Formula & Symmetry & Case & Method & Surface energy γ [J/m²] \\
\hline
CrNiB₃ & Cmcm & (010) surface plane, outermost layer Ni, subsurface B & r2SCAN & 1.97 \\
ZnRhF₆ & R3̄ & (101̄1) surface plane, outermost layer a half layer of Zn, subsurface F & r2SCAN & 0.55 \\
RbNbO3 & P-1 & (010) surface, ending in half a plane of Rb over O & r2SCAN & 0.30 \\
VIrSi & Pnma & (210) surface plane, outermost layer Si, subsurface V & r2SCAN & 2.37 \\